Simulation summary

compound & case & method & remark & result \\
\hline
aluminum diffusion along the (101̄3)[12̄10] symmetric tilt grain boundary in hexagonal close-packed ruthenium & - & DFT-r2SCAN & this method missed its lab check & substitutional aluminum energy relative to the most stable aluminum state there 0.00 eV; energy of the Al–vacancy complex on Ru sites above the most stable Al configuration there 1.86 eV \\
Al migration along the Ti-terminated Ir(111)/TiN(111) coincidence interface & matched at 16:13 surface cells, rotated by 13.9°, TiN strained by 0.8% and 0.8% & DFT-r2SCAN & this method missed its lab check; an idealized interface & substitutional aluminum energy relative to the most stable aluminum state there 0.00 eV \\